Simulation summary

Q: What does HSE06 give for a Si dangling bond (backed by three Si, a centre of the Pb family) near the interface of SiO2 on Si(001) (1.0 Å into the Si from interface 1) (remark: one site in one model; one charge is only metastable; this method failed its lab check)?
A: The +1/0 CTL with respect to the VBM of Si is -0.31 eV, the thermodynamic transition level (+1/0), energy below the conduction band minimum of Si is 1.44 eV, the Fermi level above the amorphous SiO$_2$ VBM at which charge states +1 and 0 have equal formation energy is 3.29 eV and the separation between the amorphous SiO$_2$ conduction-band edge and the +1/0 trap level, E$_C$ − E$_t$ is 4.18 eV.